Relaxed structures from a DFT study of Ru substituting for Cu at the (211) twin boundary in θ-CuAl2

They can include metastable forms and reference structures, such as a clean host or a free molecule. Learned potentials proposed many of the starting structures, and made any amorphous part.

A bicrystal and its third vector (Al96Cu47Ru), relaxed in r2SCAN:
144
Lattice="6.8402 -4.8015 -0.0016 1.689 9.603 -0.0048 -0.0145 -0.0115 28.1692" pbc="T T T"
Cu 1.481 2.089 0.714
Cu 2.325 6.888 0.71
Al 4.472 -0.75 1.023
Al 5.319 4.054 1.018
Al 5.991 -3.61 1.327
Al 6.833 1.191 1.316
Al 1.551 -0.361 1.502
Al 2.397 4.442 1.502
Al 3.813 1.883 1.704
Al 4.659 6.682 1.702
Cu 6.802 -1.244 1.824
Cu 7.649 3.556 1.817
Cu 5.334 0.299 3.058
Cu 6.18 5.1 3.059
Al 1.466 2.058 3.261
Al 2.312 6.86 3.263
Al 5.32 -2.183 3.714
Al 3.011 -0.572 3.692
Al 6.163 2.62 3.706
Al 3.857 4.231 3.688
Al 7.642 -0.086 4.019
Al 8.487 4.714 4.014
Cu 3.81 1.759 4.245
Cu 4.657 6.562 4.245
Cu 2.291 3.209 5.41
Cu 3.138 8.012 5.412
Al 5.3 0.219 5.612
Al 6.148 5.022 5.611
Al 6.793 -2.438 5.948
Al 7.639 2.365 5.939
Al 2.308 0.746 6.064
Al 3.153 5.548 6.061
Al 3.802 -1.895 6.367
Al 4.645 2.907 6.36
Cu 7.639 -0.113 6.576
Cu 8.485 4.69 6.571
Cu 5.288 -3.444 7.742
Cu 6.132 1.356 7.731
Al 2.281 3.135 7.965
Al 3.127 7.938 7.968
Al 3.785 0.489 8.31
Al 4.628 5.293 8.307
Al 6.115 -1.118 8.363
Al 6.962 3.684 8.354
Al 0.792 1.006 8.712
Al 1.638 5.804 8.706
Cu 3.773 -1.978 8.914
Cu 4.62 2.824 8.905
Cu 2.285 -0.536 10.127
Cu 3.13 4.259 10.123
Al 5.278 -3.494 10.277
Al 6.118 1.29 10.264
Al 0.783 3.395 10.578
Al 1.637 8.196 10.557
Al 3.18 1.783 10.787
Al 4.008 6.59 10.772
Al 4.616 -0.813 11.048
Al 5.466 3.99 11.028
Cu 0.781 0.922 11.264
Cu 1.617 5.708 11.254
Cu 6.087 -2.344 12.346
Cu 6.941 2.46 12.306
Al 2.257 -0.666 12.704
Al 3.11 4.124 12.696
Al 7.843 4.708 12.996
Al 7.019 -0.083 13.054
Al 4.717 1.714 13.083
Al 5.536 6.513 13.08
Al 1.508 1.979 13.342
Al 2.359 6.784 13.317
Cu 4.6 -0.723 13.615
Cu 5.45 4.087 13.589
Cu 6.226 -2.089 14.8
Cu 6.998 2.683 14.768
Al 3.193 0.705 15.087
Al 4.041 5.529 15.105
Al 1.708 3.571 15.402
Al 2.519 8.383 15.374
Al 6.966 5.145 15.541
Al 6.075 0.353 15.562
Al 3.87 -1.907 15.775
Al 4.685 2.909 15.799
Cu 1.671 6.04 15.814
Cu 0.853 1.189 15.897
Cu 2.335 -0.35 17.143
Ru 3.191 4.438 17.139
Al 7.056 2.679 17.336
Al 6.171 -2.116 17.361
Al 4.698 0.486 17.81
Al 2.366 2.143 17.817
Al 5.501 5.292 17.756
Al 3.174 6.895 17.779
Al 0.03 0.039 18.106
Al 0.906 4.816 18.098
Cu 3.853 -1.806 18.35
Cu 4.774 2.926 18.396
Cu 5.347 -3.287 19.51
Cu 6.275 1.519 19.52
Al 2.366 -0.256 19.699
Al 3.23 4.525 19.694
Al 0.864 2.38 20.049
Al 1.755 7.187 20.06
Al 5.376 -0.817 20.172
Al 6.236 3.982 20.19
Al 3.904 1.825 20.494
Al 4.701 6.66 20.472
Cu 0.037 0.064 20.671
Cu 0.873 4.857 20.703
Cu 2.391 3.396 21.835
Cu 3.229 8.221 21.86
Al 5.386 -3.18 22.064
Al 6.244 1.608 22.09
Al 3.892 -0.524 22.411
Al 4.726 4.268 22.403
Al 1.538 1.087 22.472
Al 2.407 5.872 22.463
Al 6.875 -1.05 22.828
Al 7.722 3.762 22.811
Cu 3.897 1.933 23.026
Cu 4.741 6.745 23.013
Cu 5.381 0.499 24.238
Cu 6.225 5.306 24.222
Al 2.397 3.466 24.375
Al 3.245 8.272 24.387
Al 6.876 -3.423 24.681
Al 7.723 1.38 24.674
Al 4.506 -1.827 24.883
Al 5.349 2.979 24.883
Al 3.053 0.776 25.156
Al 3.9 5.579 25.153
Cu 6.892 -0.941 25.374
Cu 7.733 3.863 25.363
Cu 1.573 2.317 26.435
Cu 2.413 7.113 26.431
Al 5.412 0.643 26.815
Al 6.259 5.449 26.81
Al 0.689 0.056 27.095
Al 1.534 4.856 27.104
Al 2.96 -1.743 27.154
Al 3.807 3.06 27.155
Al 7.003 2.798 27.441
Al 6.163 -2.004 27.452
Cu 3.069 0.686 27.717
Cu 3.915 5.488 27.715

A bicrystal and its third vector (Al48Cu23Ru), relaxed in r2SCAN:
72
Lattice="7.6847 0 -0.0043 0.8445 4.8015 -0.0021 -0.0156 -0.0096 28.2434" pbc="T T T"
Cu 1.486 2.115 0.716
Al 5.32 4.074 1.024
Al 6.846 1.212 1.334
Al 2.404 4.464 1.506
Al 3.811 1.901 1.71
Cu 7.65 3.58 1.825
Cu 5.335 0.324 3.064
Al 1.466 2.078 3.27
Al 6.164 2.645 3.718
Al 3.856 4.253 3.701
Al 8.484 4.737 4.026
Cu 3.809 1.782 4.256
Cu 2.287 3.23 5.424
Al 5.299 0.24 5.62
Al 7.632 2.383 5.952
Al 2.309 0.765 6.084
Al 4.641 2.93 6.375
Cu 8.479 4.71 6.585
Cu 6.125 1.377 7.746
Al 2.274 3.155 7.984
Al 3.779 0.507 8.33
Al 6.956 3.704 8.379
Al 0.786 1.024 8.726
Cu 4.611 2.839 8.924
Cu 3.121 4.279 10.144
Al 6.111 1.316 10.287
Al 0.779 3.415 10.596
Al 3.174 1.8 10.818
Al 5.459 4.005 11.05
Cu 0.765 0.936 11.28
Cu 6.925 2.477 12.348
Al 3.102 4.146 12.711
Al 4.695 1.728 13.148
Al 7.872 4.729 13.08
Al 1.507 2.004 13.351
Cu 5.441 4.094 13.615
Cu 7.008 2.716 14.814
Al 3.16 0.707 15.141
Al 1.673 3.567 15.431
Al 6.049 0.368 15.573
Al 4.672 2.907 15.832
Cu 0.783 1.21 15.857
Ru 3.169 4.41 17.182
Al 7.003 2.646 17.394
Al 4.658 0.435 17.842
Al 2.332 2.081 17.833
Al 0.895 4.79 18.151
Cu 4.748 2.905 18.467
Cu 6.229 1.467 19.577
Al 3.21 4.513 19.738
Al 0.889 2.358 20.126
Al 6.231 3.943 20.258
Al 3.866 1.82 20.571
Cu 0.019 0.041 20.768
Cu 2.377 3.404 21.922
Al 6.221 1.592 22.15
Al 1.537 1.07 22.548
Al 4.716 4.273 22.468
Al 7.704 3.745 22.891
Cu 3.886 1.936 23.097
Cu 5.366 0.502 24.311
Al 2.389 3.474 24.454
Al 7.709 1.387 24.751
Al 5.333 2.978 24.959
Al 3.04 0.782 25.233
Cu 7.722 3.869 25.44
Cu 1.56 2.324 26.507
Al 5.407 0.663 26.891
Al 0.682 0.064 27.18
Al 3.79 3.078 27.237
Al 7.003 2.812 27.525
Cu 3.063 0.702 27.795
